triclinic Hf3ZrO8 (P-1) by revPBE (remark: doubtful) → directional harmonic mean hole mass ⟨1/m_h*⟩⁻¹ 1.270 m₀
monoclinic Al3As2Sb (Cm), (001) in-plane biaxial strain of +3% by r2SCAN → directional harmonic mean hole mass ⟨1/m_h*⟩⁻¹ 0.253 m₀, strain energy E_s 16.64 meV atom⁻¹, avg. in-plane stress (+ = tension) 3.463 GPa
orthorhombic Li2HOCl (Pnma), (001) in-plane biaxial strain of +2.4% by PBEsol (remark: doubtful) → directional harmonic mean hole mass ⟨1/m_h*⟩⁻¹ 4.869 m₀
monoclinic Mo2SSe2Te (Pm) by r²SCAN+D3(BJ) → directional harmonic mean hole mass ⟨1/m_h*⟩⁻¹ 1.027 m₀
orthorhombic SnWO5 (Pmn2_1) by vdW-DF2 → directional harmonic mean hole mass ⟨1/m_h*⟩⁻¹ 2.654 m₀
trigonal Mg2Cd4S3Se3 (P3m1), at 8 gigapascals by GLLB-SC → directional harmonic mean hole mass ⟨1/m_h*⟩⁻¹ 0.488 m₀
monoclinic Cu4In3AlO8 (C2/m), (001) in-plane biaxial strain of +0.75% by vdW-DF-cx (remark: doubtful) → directional harmonic mean hole mass ⟨1/m_h*⟩⁻¹ 3.986 m₀
monoclinic Ca2TiPtO6 (C2/m), (010) in-plane biaxial strain of +1% by PBE (remark: doubtful) → directional harmonic mean hole mass ⟨1/m_h*⟩⁻¹ 2.973 m₀
rhombohedral CdZn3SSe3 (R3m) by GLLB-SC → directional harmonic mean hole mass ⟨1/m_h*⟩⁻¹ 0.307 m₀
monoclinic GaSe (C2/m) by rev-vdW-DF2 → directional harmonic mean hole mass ⟨1/m_h*⟩⁻¹ 0.286 m₀ [experiment: GaSe (phase not stated): hole mass = 0.5 m_e (density-of-states, approximate value, p-type, Hall constant)]
tetragonal GeSi9 (I-4) by GFN1-xTB (tight binding) → directional harmonic mean hole mass ⟨1/m_h*⟩⁻¹ 0.280 m₀, Voigt–Reuss–Hill shear modulus 45.46 GPa, modulus of elasticity (Hill average) 115.2 GPa, elastic stiffness coefficient c11 134.8 GPa, elastic stiffness coefficient c12 52.08 GPa
GaAl3N4 (P3m1), -1.5% biaxial strain in the (0001) plane by PBEsol → directional harmonic mean hole mass ⟨1/m_h*⟩⁻¹ 0.679 m₀, strain energy E_s 7.142 meV atom⁻¹, avg. in-plane stress (+ = tension) -7.161 GPa